Task: estimate the r²SCAN+rVV10 result for Co on S's site in free-standing monolayer 2H-MoS2 (remark: a lower bound, as the guest's own compounds aren't counted; not checked against measurements).
Answer: formation energy when neutral (Mo-rich, with Co from hcp Co) 2.72 eV and formation energy when neutral (S-rich, with Co from hcp Co) 4.10 eV